1. a-InGaZnO₄ model prepared by cooling at 3 K/ps, O atom (bonded to 2 In and 1 Ga at 1.83 to 2.18 Å), no defects, quench #3: r2SCAN with semicore states (remark: such values missed their lab check; a learned potential made the glass) quadrupole coupling C_Q of ¹⁷O 4.58 MHz
2. amorphous phase of In-Ga-Zn-O with 1:1:4 cation stoichiometry, O atom (bonded to 1 Ga and 3 Zn; 2.94 Å from the defect) at an O vacancy holding two H (charge 0; as two H on metals; the missing O was bonded to 1 Ga and 2 Zn; nearest metals Zn at 1.8 Å, Zn at 1.9 Å, Ga at 2.4 Å, Zn at 3.3 Å and Ga at 3.3 Å): r2SCAN (remark: such values missed their lab check; a learned potential made the glass; the sign means little, as η is near 1) quadrupole coupling C_Q of ¹⁷O -2.36 MHz, field-gradient asymmetry η 0.97
3. amorphous In-Ga-Zn oxide (In:Ga:Zn = 4:1:1), O atom (bonded to 4 In at 2.12 to 2.30 Å), defect-free, quenched sample 1: r2SCAN (remark: such values missed their lab check; a learned potential made the glass) quadrupole coupling C_Q of ¹⁷O 1.44 MHz, field-gradient asymmetry η 0.60
4. a-In-Zn-O (cation ratio In:Zn = 1:2), O atom (bonded to 4 In at 2.11 to 2.27 Å), no defects, quench #2: HSE06 on r2SCAN geometries (remark: such values missed their lab check; a learned potential made the glass) quadrupole coupling C_Q of ¹⁷O 2.56 MHz
5. a-In-Zn-O (cation ratio In:Zn = 1:1), O atom (bonded to 4 Zn; 2.60 Å from the defect) at an O vacancy holding two H (charge 0; as two H on metals; the missing O was bonded to 3 In and 1 Zn; nearest metals Zn at 1.9 Å, In at 2.1 Å, In at 2.2 Å, In at 2.7 Å and Zn at 3.2 Å): LAK on r2SCAN geometries (remark: such values missed their lab check; a learned potential made the glass) quadrupole coupling C_Q of ¹⁷O 2.02 MHz
6. amorphous In-Ga-Zn oxide (In:Ga:Zn = 2:1:1), O atom (bonded to 1 In, 2 Ga and 1 Zn at 1.88 to 2.48 Å), defect-free, quenched sample 6: LAK on r2SCAN geometries (remark: such values missed their lab check; a learned potential made the glass) quadrupole coupling C_Q of ¹⁷O 2.60 MHz
7. a-Ga-Zn-O (cation ratio Ga:Zn = 2:1), O atom (bonded to 2 Ga and 1 Zn; 3.78 Å from the defect) at an O vacancy holding one H (charge -1; as H on metal; the missing O was bonded to 3 Ga; nearest metals Ga at 1.4 Å, Ga at 1.6 Å, Ga at 2.2 Å, Ga at 3.4 Å and Zn at 3.4 Å): LAK on r2SCAN geometries (remark: such values missed their lab check; a learned potential made the glass; metals trap two of the electrons, and in HSE06 such forms are almost never as stable as charge +1) quadrupole coupling C_Q of ¹⁷O 4.76 MHz
8. amorphous phase of In-Ga-Zn-O with 3:1:1 cation stoichiometry, O atom (bonded to 3 In; 3.25 Å from the defect) at an O vacancy (charge 0; the missing O was bonded to 2 In and 1 Ga; nearest metals Ga at 1.6 Å, In at 1.9 Å, In at 2.6 Å, In at 3.5 Å and In at 3.7 Å): HSE06 on r2SCAN geometries (remark: such values missed their lab check; a learned potential made the glass; it may ionize in a larger cell) quadrupole coupling C_Q of ¹⁷O 4.27 MHz
9. amorphous phase of In-Ga-Zn-O with 1:1:2 cation stoichiometry, O atom (bonded to 1 Ga and 2 Zn at 1.83 to 1.94 Å), no defects, quench #4: r2SCAN with semicore states (remark: such values missed their lab check; a learned potential made the glass) quadrupole coupling C_Q of ¹⁷O 4.91 MHz
10. amorphous In-Ga-Zn oxide (In:Ga:Zn = 5:1:6), O atom (bonded to 2 In and 2 Zn at 1.88 to 2.20 Å), defect-free, quenched sample 1: r2SCAN with semicore states (remark: such values missed their lab check; a learned potential made the glass; the sign means little, as η is near 1) quadrupole coupling C_Q of ¹⁷O 2.00 MHz
11. amorphous In-Ga-Zn oxide (In:Ga:Zn = 3:2:1), O atom (bonded to 3 In and 1 Ga; 2.52 Å from the defect) at interstitial H (charge -1; as H on metal; nearest metals Ga at 1.8 Å, In at 2.0 Å, Zn at 2.4 Å, In at 2.5 Å and Ga at 2.8 Å): LAK on r2SCAN geometries (remark: such values missed their lab check; a learned potential made the glass; usually not the lowest form at this charge; includes a lasting rearrangement of the glass) quadrupole coupling C_Q of ¹⁷O 2.02 MHz
12. amorphous phase of In-Ga-Zn-O with 1:3:2 cation stoichiometry, O atom (bonded to 1 Ga and 2 Zn; 3.18 Å from the defect) at an O vacancy holding one H (charge -1; as H on metal; the missing O was bonded to 3 Ga; nearest metals Ga at 1.4 Å, In at 2.1 Å, Zn at 2.4 Å, Ga at 3.3 Å and Ga at 3.4 Å): LAK on r2SCAN geometries (remark: such values missed their lab check; a learned potential made the glass; metals trap two of the electrons, and in HSE06 such forms are almost never as stable as charge +1) quadrupole coupling C_Q of ¹⁷O 5.44 MHz